{"formula": "Cu3Ag4Co", "sg": "P3m1", "case": "+1.5% isotropic strain within the (10-10) plane", "xc": "PBEsol", "electronic density of states near the Fermi level (within about 0.2 eV) [states/eV per atom]": 0.508, "spin polarization around the Fermi energy [%]": -41.75, "largest local magnetic moment (spin contribution) [μ_B]": 1.783, "strain energy per atom [meV atom⁻¹]": 3.307, "avg. in-plane stress (+ = tension) [GPa]": 2.736}
{"formula": "NiEuGe3", "sg": "I4mm", "xc": "PBEsol", "remark": "doubtful: the average over energy may be far from the value at the Fermi level itself, and can even change the other way", "electronic density of states near the Fermi level (within about 0.2 eV) [states/eV per atom]": 0.663, "spin polarization around the Fermi energy [%]": 50.40}
{"formula": "Cu3SiTe4", "sg": "I-42m", "xc": "PBEsol", "electronic density of states near the Fermi level (within about 0.2 eV) [states/eV per atom]": 0.454}
{"formula": "Cu5Ni", "sg": "Cmmm", "case": "under 5 GPa", "xc": "PBEsol", "electronic density of states near the Fermi level (within about 0.2 eV) [states/eV per atom]": 0.377}
{"formula": "BiBa3O", "sg": "Pm-3m", "case": "-1% isotropic strain within the (111) plane", "xc": "PBEsol", "electronic density of states near the Fermi level (within about 0.2 eV) [states/eV per atom]": 0.506, "strain energy per atom [meV atom⁻¹]": 1.672, "avg. in-plane stress (+ = tension) [GPa]": -0.823}
{"formula": "CuGd2O4", "sg": "I4/mmm", "case": "-2.4% uniaxial deformation along [100]", "xc": "OFR2", "electronic density of states near the Fermi level (within about 0.2 eV) [states/eV per atom]": 0.099, "spin polarization around the Fermi energy [%]": 3.14, "largest local magnetic moment (spin contribution) [μ_B]": 6.639}
{"formula": "CoW5", "sg": "Cmmm", "xc": "r2SCAN", "electronic density of states near the Fermi level (within about 0.2 eV) [states/eV per atom]": 0.522, "spin polarization around the Fermi energy [%]": 6.95, "largest local magnetic moment (spin contribution) [μ_B]": 1.778}
{"formula": "Cu2CoSnSe4", "sg": "I-42m", "xc": "r2SCAN", "electronic density of states near the Fermi level (within about 0.2 eV) [states/eV per atom]": 0.084, "spin polarization around the Fermi energy [%]": -8.17, "largest local magnetic moment (spin contribution) [μ_B]": 2.334}
{"formula": "GaZnTiZr", "sg": "I-4m2", "xc": "rSCAN", "electronic density of states near the Fermi level (within about 0.2 eV) [states/eV per atom]": 0.761, "average vF [10⁵ m/s]": 3.259}
{"formula": "Ru4Ti3", "sg": "I4/mmm", "xc": "r2SCAN", "electronic density of states near the Fermi level (within about 0.2 eV) [states/eV per atom]": 1.023}
{"formula": "Cu4AuEr", "sg": "F-43m", "xc": "HSE06", "electronic density of states near the Fermi level (within about 0.2 eV) [states/eV per atom]": 1.309, "spin polarization around the Fermi energy [%]": -71.58, "largest local magnetic moment (spin contribution) [μ_B]": 2.937}
{"formula": "HgSbAs", "sg": "P3m1", "xc": "PBEsol+D3", "electronic density of states near the Fermi level (within about 0.2 eV) [states/eV per atom]": 0.295}
{"formula": "Zn2Os2LaC", "sg": "P4/mmm", "xc": "HSE06", "electronic density of states near the Fermi level (within about 0.2 eV) [states/eV per atom]": 0.415, "Voigt–Reuss–Hill shear modulus [GPa]": 100.2, "Young's modulus (Voigt–Reuss–Hill average) [GPa]": 252.2, "C11 [GPa]": 397.5, "C12 [GPa]": 102.9, "C13 [GPa]": 92.78}
{"formula": "NiPtBa2Se6", "sg": "Fm-3m", "xc": "PBEsol+SOC", "electronic density of states near the Fermi level (within about 0.2 eV) [states/eV per atom]": 0.879}
{"formula": "YPdGeSi", "sg": "Cmcm", "case": "+1.5% biaxial strain in the (010) plane", "xc": "WC", "electronic density of states near the Fermi level (within about 0.2 eV) [states/eV per atom]": 0.326}
{"formula": "Al5Rh4Ti", "sg": "P4/mmm", "case": "-0.75% isotropic strain within the (001) plane", "xc": "WC", "electronic density of states near the Fermi level (within about 0.2 eV) [states/eV per atom]": 0.337}